{"formula": "cubic MnRhNiGa", "sg": "F4̄3m, cubic", "case": "(110) facet, 6.2 Å thick", "xc": "GGA-PBEsol", "work function [eV]": 4.7}
{"formula": "VGaO₂", "case": "(112̄0)-oriented film, thickness t ≈ 8 Å (ordered-cell indices), Al substitution at the outermost Ga sites", "xc": "GGA-PBEsol", "work function [eV]": 3.5}
{"formula": "orthorhombic CaNiSi₂", "sg": "Cmcm, orthorhombic", "case": "(001) facet, 5.8 Å thick", "xc": "HSE", "work function [eV]": 4.0}
{"formula": "TiNi2Si2", "sg": "P4/nmm", "case": "(100) surface, 3.6 Å film", "xc": "GGA-PBEsol", "work function [eV]": 4.7}
{"formula": "Ta2Te3", "sg": "P21/m", "case": "sheet, 1 layer", "xc": "r2SCAN+D3(BJ)+SOC", "work function [eV]": 4.5}
{"formula": "rhombohedral Au₃AgSn₃", "sg": "R3̄, rhombohedral", "case": "(0001) facet, 11.5 Å thick", "xc": "HISS", "work function [eV]": 4.5}
{"formula": "CaSn2", "case": "(10-10) film, about 12 Å thick", "xc": "HSE", "remark": "doubtful", "work function [eV]": 4.5}
{"formula": "Rb3Bi", "case": "(110) film, about 10 Å thick, with Na for the outermost Rb", "xc": "HSE", "remark": "doubtful", "work function [eV]": 3.2}
{"formula": "SrCoZnP", "sg": "P4/nmm", "case": "(101) surface, 7.0 Å film", "xc": "GGA-PBEsol", "work function [eV]": 3.1}
{"formula": "Hf3VAl2C2", "sg": "P3m1", "case": "(11-20) surface, 4.7 Å film", "xc": "r²SCAN", "work function [eV]": 3.6}
{"formula": "tetragonal Y₅Cu₄Ga", "sg": "P4/mmm, tetragonal", "case": "(110) facet, 4.9 Å thick", "xc": "r²SCAN", "work function [eV]": 3.2}
{"formula": "orthorhombic ZrCoGa₂", "sg": "Cmcm, orthorhombic", "case": "(010) facet, 9.4 Å thick", "xc": "r²SCAN", "work function [eV]": 3.6}